Calculated properties

hexagonal Ni2Ge [P-62m], -1% (0001) biaxial strain by DFT-PBEsol -> volume 11.6 Å³/atom